First-principles data

* Ni8Li3ZnGe4 (I4/mmm): r2SCAN meta-GGA density of states within about 0.4 eV of the Fermi level 0.465 states/eV per atom, elastic constant C11 142.9 GPa, elastic constant C12 144.0 GPa, elastic constant C13 82.12 GPa, elastic constant C33 137.8 GPa, elastic constant C44 75.82 GPa
* MnAl₆ (Cmcm): r2SCAN meta-GGA density of states within about 0.4 eV of the Fermi level 0.312 states/eV per atom